compound  space group  system  functional  remark  computed band gap [eV]
indium(I) iodide (InI)  -  (001) slab, ~12 Å thick  RPBE+D3  -  1.5
InGa2Al3P6  P31m  -  PBE0@PBE  -  2.9
WSiC2  #156  (11-20)-oriented surface, d_slab = 4.6 Å  optB86b-vdW  -  0.0
BiSb  R3m  (11-20) surface, 6.7 Å film  HSEsol  doubtful: the step to a band edge, which was taken from another method's bands, may not hold here  0.5